DFT results

According to rev-vdW-DF2, C₂H₅ adsorbed on the Ni/Si-terminated NiSi(111) surface has a shortest bond from adsorbate C to surface Si of 1.91 Å, a C-H bond length within the adsorbate of 1.10 Å and a C-C bond length within the adsorbate of 1.53 Å.

According to rev-vdW-DF2, CH₂NH* on tetragonal MoSi₂(110) (Mo/Si termination) has a shortest bond from adsorbate C to surface Si of 1.95 Å, a shortest bond from adsorbate C to surface Mo of 2.67 Å, a shortest bond from adsorbate N to surface Si of 1.84 Å, a shortest bond from adsorbate N to surface Mo of 2.31 Å, a longest C-H bond length within the adsorbate of 1.15 Å and a C-N bond length within the adsorbate of 1.47 Å.